According to DFT-HSE06, Fr2AsOCl3F2 [Cm, monoclinic] (remark: doubtful: it includes the strain energy of another functional's geometry) has an enthalpy of mixing ΔH_mix from the I4mm end members Fr2AsOF5 and Fr2AsOCl5 of 10.55 meV/atom.